Calculated properties

With r2SCAN+rVV10, we obtain for a zero-bias MIM junction of FE Hf0.5Zr0.5O2(111) (Pca2_1) with Ru(0001) on both sides (6 cation planes thick, ordered alloy, at -1% biaxial strain, hcp Ru strained to fit the film, abrupt single-domain model, polarization counted from cubic fluorite, at the interface that the polarization points away from) (remark: not checked against measurements) an areal density of contacts between hafnium in the film and ruthenium in the electrode of 15.8 per nm², a minimum Hf(film)–Ru(electrode) interatomic distance d_min of 3.04 angstrom and a mean interfacial bond length between film Hf and electrode Ru of 3.45 angstrom.